DFT results

1. Na2Si4O9 (P21/c), element: Si: an NMR calculation (GIPAW in r²SCAN-L) largest span of ²⁹Si's shielding 123 ppm